* Ag [Fm-3m, cubic], freestanding 1.19-nm-thick (111)-oriented thin film, 5 atomic layers, with 6.9 H atoms/nm² adsorbed in an ordered layer on the top face: DFT (r2SCAN) (remark: the adsorbed layer is unstable against desorbing as molecules) perpendicular offset Δz of H above the highest-lying atom of the film 0.82 Å, smallest H adatom–Ag nearest-neighbour separation 1.88 Å